{"formula": "Ti4ZnSiC2", "sg": "P-6m2", "xc": "rSCAN", "remark": "doubtful: it includes the strain energy of another functional's geometry", "energy of formation [eV/atom]": -0.8}
{"formula": "ordered Cs0.5Na0.5S", "sg": "Imm2", "xc": "r2SCAN", "mean electron mass [m_e]": 0.67}
{"formula": "ordered CdI1.5Cl1.5", "sg": "C2", "case": "+1% biaxial strain in the (001) plane", "xc": "PBEsol", "theoretical smallest direct gap [eV]": 2.402}
{"formula": "Hf2Mo", "sg": "P4/mmm", "xc": "PBEsol", "resistivity times mean free path, ρλ (along c) [10⁻¹⁶ Ω m²]": 15.95}
{"formula": "W2NiAl3", "sg": "R-3m", "case": "-3% uniaxial strain along [0001]", "xc": "r2SCAN", "mean transverse strain [%]": 0.732}
{"formula": "Sc3Ag2Al", "sg": "P-3m1", "xc": "PBEsol", "phonon-limited resistivity at 300 K [μΩ cm]": 50}
{"formula": "PbSbO2I", "sg": "I4mm", "xc": "r2SCAN", "remark": "without LO-TO splitting", "top optical phonon [cm-1]": 405}
{"formula": "ordered Hf0.5Zr0.5TaSi", "sg": "Cm", "xc": "PBEsol", "lowest optical phonon at the zone centre (negative if imaginary) [cm⁻¹]": 108.3, "electron-phonon coupling constant λ": 0.366, "electrons' mean free path at 300 K [nm]": 5.593}
{"formula": "Ca3In2Al", "sg": "P4/mmm", "xc": "PET-MAD-S 1.6 (machine-learned potential)", "bulk modulus [GPa]": 36}
{"formula": "Co2Ni3Ag", "sg": "P4/mmm", "case": "-0.75% biaxial strain in the (001) plane", "xc": "r2SCAN", "remark": "without LO-TO splitting", "top optical phonon [cm-1]": 274}
{"formula": "GaNbO4", "sg": "F-43m", "xc": "r2SCAN", "remark": "doubtful", "mean electron mass [m_e]": 0.83}
{"formula": "TiMg2", "sg": "P6/mmm", "xc": "PBEsol", "energy of formation [eV/atom]": 0.3}
{"formula": "ZrTaN", "sg": "P4/nmm", "xc": "HSEsol", "volume [Å³/atom]": 14}
{"formula": "PdCl3F", "sg": "Cm", "xc": "PET-MAD-S 1.6 (machine-learned potential)", "energy of formation [eV/atom]": -0.6}
{"formula": "KNbO3", "sg": "R-3", "xc": "PBEsol+DMFT", "largest lasting moment of a d shell in the paramagnet [μB]": 0.062, "largest instantaneous moment of a d shell [μB]": 1.359}
{"formula": "ordered Cd0.125Zn0.875S0.5Se0.5", "sg": "P3m1", "xc": "PBEsol", "volume [Å³/atom]": 21}